Calculated properties

crystal & symmetry & system & theory & lowest zone-centre optic mode frequency (negative when imaginary) [cm-1] \\
\hline
intermetallic La4Mg3Ga & No. 166 & under uniaxial strain of -1.5% in the [1-100] direction & r2SCAN meta-GGA & 60.47 \\
L12 ZrIr3 & No. 221 & - & r2SCAN meta-GGA & 138.6 \\